Computed values

With r²SCAN with HSE06 band edges, we obtain for Sc_Bi in monoclinic perovskite bismuth scandate (remark: further charges may be stable) a transition level above valence band (0/-2) of 3.53 eV and a transition level below conduction band (0/-2) of 0.36 eV.
With r²SCAN with HSE06 band edges, we obtain for Hᵢ in high-temperature yttrium borohydride (remark: further charges may be stable) a transition level above valence band (+1/-1) of 4.57 eV and a transition level below conduction band (+1/-1) of 1.32 eV.
Calculations on the Lu_Hf–Si_Hf pair in monoclinic hafnium oxide (space group P2₁/c) with r2SCAN meta-GGA (remark: some electrons of Lu_Hf–Si_Hf(-2) may be the host's own) yield a transition level above valence band (-1/-2) of 4.14 eV.
Calculations on Pm_Zn in ZnO (zinc oxide) (space group P6₃mc) (2b site (1/3, 2/3, 0.17)) with r²SCAN with HSE06 band edges (remark: 4f levels left out) yield a transition level above valence band (+1/0) of 2.41 eV and a transition level below conduction band (+1/0) of 0.03 eV.
With r²SCAN with HSE06 band edges, we obtain for V_Te in Mg₃TeO₆ (magnesium orthotellurate) (space group R3̄) (at (0, 0, 0.5) on the 3b Wyckoff position) a transition level above valence band (-3/-4) of 4.29 eV, a transition level below conduction band (-3/-4) of 0.81 eV, a transition level above valence band (-4/-5) of 4.75 eV and a transition level below conduction band (-4/-5) of 0.35 eV.
Calculations on C on O's site in MgSeO4 (space group Pnma) (site 8d at 0.12 0.05 0.33) with HSE06 hybrid DFT (remark: further charges may be stable) yield a transition level above valence band (+4/+2) of 0.46 eV, a transition level below conduction band (+4/+2) of 5.17 eV, a transition level above valence band (+2/+1) of 2.53 eV, a transition level below conduction band (+2/+1) of 3.10 eV, a transition level above valence band (+1/-2) of 4.64 eV and a transition level below conduction band (+1/-2) of 0.99 eV.
Calculations on V_Hg in HgTe (mercury telluride) (space group P3₂21) with HSE06 hybrid DFT (remark: further charges may be stable) yield a transition level above valence band (+2/0) of 0.07 eV, a transition level below conduction band (+2/0) of 0.88 eV, a transition level above valence band (0/-2) of 0.37 eV and a transition level below conduction band (0/-2) of 0.59 eV.
With HSE06 hybrid DFT, we obtain for V_O in SrBi₂O₄ (space group C2/m) (4i position, fractional coordinates 0.33, 0, 0.58) (remark: further charges may be stable) a transition level above valence band (+2/+1) of 2.24 eV, a transition level below conduction band (+2/+1) of 1.54 eV, a transition level above valence band (+1/0) of 2.26 eV and a transition level below conduction band (+1/0) of 1.52 eV.
With r2SCAN meta-GGA, we obtain for C_O in tetragonal rutile tin dioxide (remark: C_O(+4) may not be converged; the host may rearrange around C_O(+4)) a transition level above valence band (+4/+2) of 0.50 eV.
Calculations on F on O's site next to Hf on Al's site in alpha-Al2O3 (space group R-3c) with PBE0 (remark: some electrons of F_O–Hf_Al(-3) may be the host's own) yield a transition level above valence band (-2/-3) of 8.17 eV.
With PBE0, we obtain for the N_O–N_O pair in C-type scandium oxide a transition level above valence band (+3/+2) of 2.15 eV, a transition level above valence band (+2/+1) of 3.15 eV and a transition level above valence band (+1/-2) of 3.55 eV.
With HSE06 hybrid DFT, we obtain for Mg_Tl in Li₅TlO₄ (space group P4₂/nmc) a transition level above valence band (0/-1) of 1.19 eV and a transition level below conduction band (0/-1) of 2.11 eV.